WC predicts that Y3Rh2Pt (P4/mmm) (on the lattice of Sc3Rh2Pt) (remark: doubtful) has a density of states within about 0.2 eV of the Fermi energy of 0.417 states/eV per atom. DFT (PBEsol) gives Hf6GaSi (P-6m2) a density of states within about 0.2 eV of the Fermi energy of 0.561 states/eV per atom. DFT (r2SCAN) gives ScZr2Rh4Zn (R-3m) (-1.5% biaxial strain in the (11-20) plane) a density of states within about 0.2 eV of the Fermi energy of 0.559 states/eV per atom, an energy relative to the unstrained structure of 5.610 meV per atom and an average in-plane stress (tensile positive) of -3.750 GPa. WC gives BaSrHg2Sb2 (No. 164) a density of states within about 0.2 eV of the Fermi energy of 0.339 states/eV per atom. DFT (r2SCAN) predicts that MnNi2Al5 (No. 139) has a density of states within about 0.2 eV of the Fermi energy of 0.258 states/eV per atom, a spin polarization near E_F of -6.03 % and a maximum local spin moment of 2.876 μB. hybrid DFT (HSE06) gives Y4SeO2 (No. 166) (+1% biaxial strain in the (11-20) plane, other dimensions held) a density of states within about 0.2 eV of the Fermi energy of 0.319 states/eV per atom, an energy relative to the unstrained structure of 2.579 meV per atom and an average in-plane stress (tensile positive) of 2.053 GPa. v2-sregTM gives Sc2MnCuGe4 (No. 38) a density of states within about 0.2 eV of the Fermi energy of 0.444 states/eV per atom, a spin polarization near E_F of -31.58 % and a maximum local spin moment of 1.716 μB. DFT (LDA) predicts that FeRhPtNi (No. 47) has a density of states within about 0.2 eV of the Fermi energy of 0.913 states/eV per atom, an average Fermi velocity of 3.148 10⁵ m/s, a spin polarization near E_F of 8.20 % and a maximum local spin moment of 3.031 μB. hybrid DFT (HSE06) gives nickel monogermanide (NiGe) (No. 194) a density of states within about 0.2 eV of the Fermi energy of 0.346 states/eV per atom and an average Fermi velocity of 9.653 10⁵ m/s. HSE12s gives Ti2TaMoRh2 (No. 99) a density of states within about 0.2 eV of the Fermi energy of 0.676 states/eV per atom. vdW-DF-cx gives MgZr3N (No. 221) a density of states within about 0.2 eV of the Fermi energy of 0.483 states/eV per atom, a shear modulus (VRH average) of 72.05 GPa, a Young's modulus E in the Hill approximation of 183.3 GPa, an elastic constant C11 of 233.3 GPa, an elastic constant C12 of 84.09 GPa and an elastic constant C44 of 70.41 GPa. DFT (LDA) predicts that WNiRu (No. 65) has a density of states within about 0.2 eV of the Fermi energy of 1.065 states/eV per atom. HSE06+D3(BJ) gives As4Te3 (No. 166) (on the lattice of As4Se3) a density of states within about 0.2 eV of the Fermi energy of 0.159 states/eV per atom. MS1 predicts that UFe2P2 (No. 129) has a density of states within about 0.2 eV of the Fermi energy of 0.848 states/eV per atom, a spin polarization near E_F of 38.56 % and a maximum local spin moment of 0.267 μB. DFT (LDA) predicts that VSnS2Se2 (No. 6) (+3% biaxial strain in the (100) plane) has a density of states within about 0.2 eV of the Fermi energy of 0.561 states/eV per atom, a spin polarization near E_F of 11.56 %, a maximum local spin moment of 0.483 μB, an energy relative to the unstrained structure of 13.76 meV per atom and an average in-plane stress (tensile positive) of 3.408 GPa. HSEsol gives Lu4FeZn3 (No. 123) (on the lattice of Sc4FeZn3) a density of states within about 0.2 eV of the Fermi energy of 0.515 states/eV per atom.